First-principles data

Crystal & Symmetry & Theory & Result \\
\hline
ScHf$_3$Fe$_8$ & No. 160 & DFT-r2SCAN & electrons per atom (filled shells, Sc 3d) 2.0; band centre from the Fermi level (filled shells, Sc 3d) -1.87 eV; electrons per atom (filled shells, Hf 5d) 3.2; band centre from the Fermi level (filled shells, Hf 5d) -2.34 eV; electrons per atom (filled shells, Fe 3d) 6.8; band centre from the Fermi level (filled shells, Fe 3d) -2.45 eV \\
CaY$_2$VO$_6$ & No. 1 & r²SCAN+U & electrons per atom (filled shells, Y 4d) 1.2; band centre from the valence band top (filled shells, Y 4d) -3.74 eV; electrons per atom (filled shells, V 3d) 2.9; band centre from the valence band top (filled shells, V 3d) -3.44 eV; electrons per atom (filled shells, O 2p) 5.0; band centre from the valence band top (filled shells, O 2p) -3.16 eV \\
melilite-type Y$_2$Be$_2$GeO$_7$ & - & DFT-r2SCAN & electrons per atom (filled shells, Y 4d) 1.1; band centre from the valence band top (filled shells, Y 4d) -2.18 eV; electrons per atom (filled shells, Ge 4s) 0.5; band centre from the valence band top (filled shells, Ge 4s) -7.11 eV; electrons per atom (filled shells, Ge 4p) 1.0; band centre from the valence band top (filled shells, Ge 4p) -4.27 eV \\
Ni$_5$SbP & No. 123 & DFT-r2SCAN & electrons per atom (filled shells, P 3p) 3.9; band centre from the Fermi level (filled shells, P 3p) -5.88 eV \\
MnCoAs & No. 62 & DFT-r2SCAN & electrons per atom (filled shells, Mn 3d) 5.6; band centre from the Fermi level (filled shells, Mn 3d) -3.10 eV; electrons per atom (filled shells, Co 3d) 8.0; band centre from the Fermi level (filled shells, Co 3d) -1.93 eV; electrons per atom (filled shells, As 4s) 1.6; band centre from the Fermi level (filled shells, As 4s) -12.70 eV \\
NiRh$_2$ & No. 71 & DFT-r2SCAN & electrons per atom (filled shells, Ni 3d) 8.7; band centre from the Fermi level (filled shells, Ni 3d) -2.06 eV; electrons per atom (filled shells, Rh 4d) 8.2; band centre from the Fermi level (filled shells, Rh 4d) -3.13 eV \\
EuPdSn & No. 62 & DFT-r2SCAN & electrons per atom (filled shells, Sn 5s) 1.3; band centre from the Fermi level (filled shells, Sn 5s) -7.61 eV; electrons per atom (filled shells, Sn 5p) 2.7; band centre from the Fermi level (filled shells, Sn 5p) -2.49 eV \\
ZrSnPo & No. 129 & r²SCAN+rVV10 & electrons per atom (filled shells, Po 6p) 4.3; band centre from the Fermi level (filled shells, Po 6p) -3.66 eV \\
Ca$_4$NiGa$_3$ & No. 25 & DFT-r2SCAN & electrons per atom (filled shells, Ni 3d) 9.1; band centre from the Fermi level (filled shells, Ni 3d) -1.57 eV; electrons per atom (filled shells, Ga 4s) 1.5; band centre from the Fermi level (filled shells, Ga 4s) -6.04 eV; electrons per atom (filled shells, Ga 4p) 2.9; band centre from the Fermi level (filled shells, Ga 4p) -1.69 eV \\
NaAcW$_2$O$_8$ & No. 82 & DFT-r2SCAN & electrons per atom (filled shells, Ac 6d) 1.0; band centre from the valence band top (filled shells, Ac 6d) -2.80 eV; electrons per atom (filled shells, Ac 5f) 0.4; band centre from the valence band top (filled shells, Ac 5f) -2.09 eV; electrons per atom (filled shells, W 5d) 3.2; band centre from the valence band top (filled shells, W 5d) -3.46 eV \\
Pd$_5$PtSe$_{12}$ & No. 12 & r²SCAN+rVV10 & electrons per atom (filled shells, Pd 4d) 8.7; band centre from the Fermi level (filled shells, Pd 4d) -4.25 eV; electrons per atom (filled shells, Pt 5d) 8.4; band centre from the Fermi level (filled shells, Pt 5d) -4.38 eV; electrons per atom (filled shells, Se 4p) 4.3; band centre from the Fermi level (filled shells, Se 4p) -3.55 eV \\
CrFeSb$_4$ & No. 10 & DFT-r2SCAN & electrons per atom (filled shells, Cr 3d) 5.0; band centre from the Fermi level (filled shells, Cr 3d) -1.82 eV; electrons per atom (filled shells, Fe 3d) 7.0; band centre from the Fermi level (filled shells, Fe 3d) -1.82 eV; electrons per atom (filled shells, Sb 5s) 1.7; band centre from the Fermi level (filled shells, Sb 5s) -9.26 eV \\
Y4Cu6MnS10 & P-1 & DFT-r2SCAN & electrons per atom (filled shells, Y 4d) 1.8; electrons per atom (filled shells, Cu 3d) 9.7; band centre from the valence band top (filled shells, Cu 3d) -2.18 eV; electrons per atom (filled shells, Mn 3d) 5.3; band centre from the valence band top (filled shells, Mn 3d) -3.02 eV; electrons per atom (filled shells, S 3p) 4.9 \\
BaNdGaO$_4$ & No. 19 & DFT-r2SCAN & electrons per atom (filled shells, Ba 5p) 5.9; band centre from the valence band top (filled shells, Ba 5p) -10.49 eV; electrons per atom (filled shells, Nd 5d) 1.2; band centre from the valence band top (filled shells, Nd 5d) -2.12 eV; electrons per atom (filled shells, Ga 4s) 0.5; band centre from the valence band top (filled shells, Ga 4s) -5.10 eV \\
La8Sb3P3 & C2 & r²SCAN+rVV10 & electrons per atom (filled shells, La 5d) 2.2; electrons per atom (filled shells, La 4f) 0.2; band centre from the Fermi level (filled shells, La 4f) -1.78 eV; electrons per atom (filled shells, Sb 5s) 1.4; band centre from the Fermi level (filled shells, Sb 5s) -9.24 eV; electrons per atom (filled shells, Sb 5p) 3.6 \\
La$_2$YAl$_2$ & No. 71 & DFT-r2SCAN & electrons per atom (filled shells, Al 3p) 2.2; band centre from the Fermi level (filled shells, Al 3p) -1.55 eV \\